Compound	Symmetry	Method	Result
Ba2La6Ni8Sn15Sb	Pmm2	DFT (r2SCAN)	ΔE_f -0.66 eV per atom
Nd2Mn2O7	Fd-3m	DFT (r2SCAN)	ΔE_f -2.79 eV per atom
RhPdAuIn2	Amm2	r²SCAN+rVV10	crystallographic density D_x 12.49 g/cm³; decomposition energy ΔE_d (compound minus competing phases) 47 meV per atom; atomisation energy per atom 4.29 eV per atom; DOS at the Fermi level 0.39 per eV per atom
Na2LiNbO4	P2/c	DFT (r2SCAN)	bulk modulus K 88 GPa